According to rev-vdW-DF2, MoO(NH2)Cl3 adsorbed on the Mo/N-terminated (001) surface of β-Mo2N has a N–H bond distance in the adsorbate of 1.02 Å and a Mo–O bond distance in the adsorbate of 1.82 Å.
According to DFT (r2SCAN), Al on N's site in Ta4N5 in I4/m (the lowest of the inequivalent sites) has a partial charge on aluminum from Bader analysis of 2.21 e, a magnetic moment on the Al atom of 0.0 Bohr magnetons, a relaxation volume ΔV_rel of 1.5 Å³ and a closest Al-N contact of 2.03 Å.
At the DFT (r2SCAN) level, a Zn atom (bonded to 5 O; to 4 O without the defect; 3.45 Å from the defect) at an O vacancy holding one H (charge -1; as H on metal; the missing O was bonded to 3 In and 1 Zn; nearest metals In at 1.7 Å, In at 2.3 Å, In at 2.5 Å, In at 2.5 Å and Zn at 3.5 Å) in In-Zn-O in the amorphous phase (In:Zn at. ratio 1:1) (remark: such values missed their lab check; a learned potential made the glass; it may ionize in a larger cell; metals trap two of the electrons, and in HSE06 such forms are almost never as stable as charge +1) shows a ⁶⁷Zn NMR quadrupolar coupling parameter C_Q of -8.5 MHz and an EFG asymmetry parameter η of 0.68.
According to rev-vdW-DF2, the H-transfer step from adsorbed C2H5 to the Rh(111) surface, C2H5* → C2H4* + H* (remark: not checked against measurements) has an energy change of the surface reaction, each species adsorbed on its own of -0.37 eV.